Compound  Space group  System  Theory  Remark  Room-temperature resistivity [μΩ·cm]
ZrTaRu2  Fm-3m  -  PBEsol  doubtful: two programs disagree under PBEsol  34.4
BaRhZn2  R3m  on the lattice of BaRhCu2  r2SCAN  -  40.9